{"formula": "bare TiN(100) surface", "case": "reaction [C4H9S]* + SiH2I2 → I* + [C4H9S]SiH2I at a full inhibitor layer of butanethiol (bound by BuSH → C4H9S* + ½ H2; 5.6 per nm²), cell footprint 1.78 nm²", "xc": "r²SCAN+rVV10", "remark": "an unconfirmed saddle; other bonds change too; the reference layer relaxed to a lower form", "Bader charge of the reacting Ti atom at the transition state [e]": 1.91, "Bader charge of the reacting S atom at the transition state [e]": -0.58, "Bader charge of the reacting Si atom at the transition state [e]": 2.39, "Bader charge of the reacting I atom at the transition state [e]": -0.51}
{"formula": "a-TiO2 slab with 4.1 surface OH per nm²", "case": "reaction Hf(NMe2)4 → Hf(NMe2)3* + NMe2* (Hf(NMe2)4 = tetrakis(dimethylamido)hafnium), cell footprint 1.46 nm²", "xc": "r²SCAN+rVV10", "remark": "one patch of a glass that a learned potential made", "Bader charge of the reacting Ti atom at the transition state [e]": 2.28, "Bader charge of the reacting O atom at the transition state [e]": -1.31, "Bader charge of the reacting Hf atom at the transition state [e]": 2.43, "Bader charge of the reacting N atom at the transition state [e]": -1.19}